Computed values

## In$_2$IBr (space group C2/m)
r²SCAN-L results
remark: doubtful: it includes the strain energy of another functional's geometry
ΔH$_f$: -0.7 eV/atom

## Ta2SnO6 (space group C2/m)
r2SCAN results
ΔH$_f$: -2.7 eV/atom

## RbNa$_2$Au$_3$BiP (space group R3m)
SevenNet-0 (machine-learned potential) results
remark: doubtful: it relaxed to a cell whose proportions differ from the given one's by over 8%
ΔH$_f$: -0.4 eV/atom

## Nb$_3$Ru$_5$Co$_4$ (space group Pmmm)
MACE-MPA-0 (machine-learned potential) results
ΔH$_f$: -0.1 eV/atom